DFT results

- MnHfN2 in Pna21, (110) surface: DFT-r2SCAN (remark: may be polar) surface energy per unit area 1.65 J/m2